Calculations on the (100) facet of AgMg$_2$GaS$_4$ (Pmn2$_1$) with r2SCAN meta-GGA yield a surface energy σ of 0.56 J/m². With r2SCAN+rVV10, we obtain for the (10$\bar{1}$2) facet of BaAg$_2$S$_2$ (P$\bar{3}$m1) a surface energy σ of 0.53 J/m². Calculations on the (0001) facet of Y$_5$Sn$_3$ (P6$_3$/mcm) with r2SCAN meta-GGA yield a surface energy σ of 1.04 J/m². Calculations on the (110) facet of MnCoGe$_4$ (I4/m) with r2SCAN meta-GGA yield a surface energy σ of 0.76 J/m². With r2SCAN meta-GGA, we obtain for the (110) surface of Ti2IrZn (Fm-3m) a surface energy σ of 1.57 J/m². With r2SCAN meta-GGA, we obtain for the (100) surface plane of filled skutterudite PrRu4Sb12 a surface energy σ of 0.90 J/m². Calculations on the (100) facet of IrSbTe (P2$_1$3) with r2SCAN meta-GGA yield a surface energy σ of 1.05 J/m². With r2SCAN meta-GGA, we obtain for the (01$\bar{1}$2) facet of Fe$_7$PdSe$_{16}$ (R$\bar{3}$) a surface energy σ of 0.66 J/m².